Computed values

Q: What does r2SCAN give for RuTeSe (space group Pmn21)?
A: The formation energy is -0.4 eV per atom.

Task: estimate the HSE06 result for Tl3SbTe3 (space group No. 198).
Answer: calculated band gap 0.9 eV

Q: What does r2SCAN give for Pt2Sb(012) surface (space group No. 62)?
A: The surface energy is 0.6 J/m².

Task: estimate the r2SCAN result for YZrN2 (space group P4/nmm).
Answer: bulk modulus 207 GPa

Q: What does r2SCAN give for YNi4B (space group No. 191) (no spin)?
A: The formation energy is -0.5 eV per atom.

Q: What does r2SCAN give for CsRh3O6 (space group No. 81) (remark: the magnetic order is undecided)?
A: The magnetic moment is 0.1 μB per atom.

Task: estimate the r2SCAN result for Hf2ZrTiWC5 (space group No. 186).
Answer: bulk modulus 272 GPa

Q: What does r2SCAN give for ilmenite-type calcium metaplumbate?
A: The bulk modulus is 117 GPa.